CaSb2HfO6 (R3, no. 146) was studied in r²SCAN (remark: doubtful), where its elastic Debye temperature equals 278.0 K.

In2SnTeO8 (Cmmm, no. 65) (under 2 GPa) was studied in r²SCANh, where its calculated band gap equals 2.48 eV.